Calculated properties

WFeSi (Pnma), non-spin-polarized | DFT (r2SCAN) | shear modulus 138 GPa | Young's modulus 358 GPa
Ti$_{2}$TcAl (Fm$\bar{3}$m) | DFT (r2SCAN) | shear modulus 71 GPa | Young's modulus 188 GPa
Na$_{2}$TlAs (Fm$\bar{3}$m) | DFT (r2SCAN) | shear modulus 21 GPa | Young's modulus 52 GPa
Ba9Sr11O20 (P4/mmm) | DFT (r2SCAN) | shear modulus 45 GPa | Young's modulus 114 GPa
Th$_{2}$Zn (I4/mcm) | DFT (r2SCAN) | shear modulus 32 GPa | Young's modulus 82 GPa
RaB6 (Pm-3m), no spin | DFT-PBE | shear modulus 133 GPa | Young's modulus 305 GPa
Ca$_{2}$NiN$_{2}$ (I4/mmm) | DFT (r2SCAN) | shear modulus 53.6 GPa | Young's modulus 135 GPa
GdHSe (P$\bar{6}$m2) | DFT (r2SCAN) | shear modulus 64 GPa | Young's modulus 154 GPa
NiMnCr$_{2}$O$_{6}$ (R3) | r2SCAN+U | shear modulus 121 GPa | Young's modulus 309 GPa
Fe$_{6}$Zn$_{2}$C (Fm$\bar{3}$m) | DFT (r2SCAN) | shear modulus 36 GPa | Young's modulus 102 GPa
Be$_{4}$GaNTe$_{4}$ (I$\bar{4}$) | DFT (r2SCAN) | shear modulus 42 GPa | Young's modulus 103 GPa
NiZnGe (P4/mbm) | DFT (r2SCAN) | shear modulus 61 GPa | Young's modulus 159 GPa